{"formula": "ZnCu2CdBa", "sg": "#119", "xc": "LDA", "remark": "doubtful: it includes the strain energy of another functional's geometry", "energy of formation [eV/atom]": 0.0}
{"formula": "YMn2Si2", "sg": "Fmmm", "xc": "r²SCAN+rVV10", "volume [Å³/atom]": 16}
{"formula": "Ag5Pt2", "sg": "#12", "xc": "PET-OMat-S (machine-learned potential)", "lowest optical phonon at the zone centre (negative if imaginary) [cm⁻¹]": 77.63}
{"formula": "LiBa2", "sg": "#140", "xc": "LDA", "calculated band gap [eV]": 0.0}